According to LAK on r²SCAN geometries, an O atom (bonded to 3 In and 1 Zn; 3.42 Å from the defect) at an O vacancy holding one H (charge -1; as H on metal; the missing O was bonded to 3 In and 1 Zn; nearest metals In at 1.9 Å, Zn at 2.3 Å, In at 2.3 Å, In at 2.5 Å and In at 3.7 Å) in amorphous In-Ga-Zn oxide (In:Ga:Zn = 5:1:3) (remark: such values missed their lab check; a learned potential made the glass; it may ionize in a larger cell; metals trap two of the electrons, and in HSE06 such forms are almost never as stable as charge +1) has a quadrupole coupling C_Q of ¹⁷O of 0.53 MHz. At the LAK on r²SCAN geometries level, an O atom (bonded to 1 In, 1 Ga and 1 Zn; to 2 In and 1 Zn without the defect; 1.52 Å from the defect) at interstitial H (charge -1; as a hydroxyl; nearest metals Zn at 2.4 Å, Ga at 2.5 Å, Ga at 2.5 Å, In at 2.7 Å and Zn at 3.2 Å) in InGaZnO4 in the amorphous phase (remark: such values missed their lab check; a learned potential made the glass; metals trap two of the electrons, and in HSE06 such forms are almost never as stable as charge +1; includes a lasting rearrangement of the glass) shows a quadrupole coupling C_Q of ¹⁷O of 3.67 MHz. At the HSE06 on r²SCAN geometries level, an O atom (bonded to 1 In and 3 Zn; 3.51 Å from the defect) at interstitial H (charge -1; as a hydroxyl; nearest metals Zn at 2.4 Å, Zn at 2.4 Å, Zn at 2.5 Å, In at 2.7 Å and In at 3.0 Å) in indium zinc oxide (amorphous, 1 In per 1 Zn) (remark: such values missed their lab check; a learned potential made the glass; it may ionize in a larger cell; metals trap two of the electrons, and in HSE06 such forms are almost never as stable as charge +1) shows a quadrupole coupling C_Q of ¹⁷O of 3.39 MHz. According to LAK on r²SCAN geometries, an O atom (bonded to 1 Ga and 3 Zn; to 1 In, 1 Ga and 1 Zn without the defect; 2.18 Å from the defect) at an O vacancy (charge +2; the missing O was bonded to 2 Ga and 1 Zn; nearest metals Zn at 1.9 Å, Ga at 2.2 Å, Zn at 2.5 Å, Zn at 2.6 Å and Ga at 2.9 Å) in a-In–Ga–Zn–O with cation ratio In:Ga:Zn = 1:1:2 (remark: such values missed their lab check; a learned potential made the glass; includes a lasting rearrangement of the glass; the sign means little, as η is near 1) has a quadrupole coupling C_Q of ¹⁷O of 3.22 MHz. At the HSE06 on r²SCAN geometries level, an O atom (bonded to 1 In and 3 Zn; 3.25 Å from the defect) at an O vacancy holding two H (charge +2; as one H on metal and a hydroxyl; the missing O was bonded to 1 In and 2 Zn; nearest metals Zn at 1.9 Å, In at 2.2 Å, Zn at 2.4 Å, In at 3.1 Å and Zn at 3.6 Å) in a-In–Ga–Zn–O with cation ratio In:Ga:Zn = 2:1:3 (remark: such values missed their lab check; a learned potential made the glass) shows a quadrupole coupling C_Q of ¹⁷O of 3.55 MHz. At the r2SCAN meta-GGA level, an O atom (bonded to 1 In and 2 Ga at 1.83 to 2.22 Å) in amorphous In-Ga oxide (In:Ga = 1:1) (defect-free, quenched sample 3) (remark: such values missed their lab check; a learned potential made the glass) shows a quadrupole coupling C_Q of ¹⁷O of 5.75 MHz and a field-gradient asymmetry η of 0.06. At the r2SCAN meta-GGA level, an O atom (bonded to 1 In and 3 Zn; 2.73 Å from the defect) (the lower in coupling of 2 such) at an O vacancy holding two H (charge 0; as two H on metals; the missing O was bonded to 2 In and 2 Zn; nearest metals Zn at 1.9 Å, Zn at 2.3 Å, In at 2.4 Å, In at 2.6 Å and Zn at 2.7 Å) in amorphous In-Zn oxide (In:Zn = 1:3) (remark: such values missed their lab check; a learned potential made the glass; includes a lasting rearrangement of the glass) shows a quadrupole coupling C_Q of ¹⁷O of -2.79 MHz and a field-gradient asymmetry η of 0.78. At the HSE06 on r²SCAN geometries level, an O atom (bonded to 2 Ga and 1 Zn; 2.82 Å from the defect) at an O vacancy (charge +2; the missing O was bonded to 1 Ga and 2 Zn; nearest metals Ga at 2.3 Å, Zn at 2.9 Å, Ga at 2.9 Å, Zn at 2.9 Å and Ga at 3.3 Å) in gallium zinc oxide (amorphous, 5 Ga per 1 Zn) (remark: such values missed their lab check; a learned potential made the glass; the sign means little, as η is near 1) shows a quadrupole coupling C_Q of ¹⁷O of 4.93 MHz. According to HSE06 on r²SCAN geometries, an O atom (bonded to 1 In, 1 Ga and 1 Zn; 2.63 Å from the defect) at an O vacancy holding one H (charge -1; as H on metal; the missing O was bonded to 1 In, 1 Ga and 2 Zn; nearest metals Zn at 1.4 Å, Ga at 1.6 Å, Zn at 2.3 Å, In at 2.4 Å and Ga at 3.4 Å) in a-In–Ga–Zn–O with cation ratio In:Ga:Zn = 1:3:2 (remark: such values missed their lab check; a learned potential made the glass; it may ionize in a larger cell; metals trap two of the electrons, and in HSE06 such forms are almost never as stable as charge +1) has a quadrupole coupling C_Q of ¹⁷O of 5.73 MHz. According to LAK on r²SCAN geometries, an O atom (bonded to 4 In; 3.18 Å from the defect) at an O vacancy holding one H (charge -1; as H on metal; the missing O was bonded to 3 In and 1 Zn; nearest metals Zn at 1.7 Å, In at 2.1 Å, In at 2.4 Å, In at 2.5 Å and In at 3.5 Å) in a-In–Ga–Zn–O with cation ratio In:Ga:Zn = 3:1:2 (remark: such values missed their lab check; a learned potential made the glass; it may ionize in a larger cell; metals trap two of the electrons, and in HSE06 such forms are almost never as stable as charge +1) has a quadrupole coupling C_Q of ¹⁷O of 1.81 MHz. At the LAK on r²SCAN geometries level, an O atom (bonded to 1 In and 3 Zn at 1.94 to 2.12 Å) (the highest in coupling of 3 such) in amorphous In-Zn oxide (In:Zn = 1:2) (defect-free, quenched sample 1) (remark: such values missed their lab check; a learned potential made the glass) shows a quadrupole coupling C_Q of ¹⁷O of 1.64 MHz. According to HSE06 on r²SCAN geometries, an O atom (bonded to 2 In and 1 Ga; to 3 In and 1 Ga without the defect; 2.89 Å from the defect) at an O vacancy holding one H (charge -1; as H on metal; the missing O was bonded to 2 In and 1 Ga; nearest metals Ga at 1.9 Å, In at 2.2 Å, In at 2.5 Å, In at 3.5 Å and In at 3.7 Å) in a-In–Ga–Zn–O with cation ratio In:Ga:Zn = 3:1:1 (remark: such values missed their lab check; a learned potential made the glass; it may ionize in a larger cell; metals trap two of the electrons, and in HSE06 such forms are almost never as stable as charge +1) has a quadrupole coupling C_Q of ¹⁷O of 4.48 MHz.